First-principles data

According to DFT-r2SCAN, a (100) slab of MnFe2Ni [I4/mmm] (6.9 Å film) (remark: doubtful) has an electron work function of 4.43 eV.
At the DFT-PBEsol level, a Ti-for-vanadium substitution in VW2 [I4/mmm] (1 in 9) shows a density of states within about 0.4 eV of the Fermi energy of 0.591 states/eV per atom.
According to r2SCAN+rVV10, AlIn3N3As [Pm] has an optical reflectance for 589 nm light of 23.84 %, a n at 589 nm of 2.886, a 589 nm extinction coefficient of 0.238, a n at 193 nm of 2.019 and a 193 nm extinction coefficient of 1.699.
According to MS0, Sr3CaIrO6 [R-3c] has a maximum atom-resolved spin moment of 0.625 μ_B.